crystal	symmetry	method	remark	Cs2CdPb–Rb2CdPb mixing energy (Cmcm endmembers as reference) [meV per atom]
PbCdRbCs	Ama2, No. 40	HSE12s	doubtful: it includes the strain energy of another functional's geometry	0.272
Pb2Cd2Rb3Cs	Pm, No. 6	HSE06	-	2.387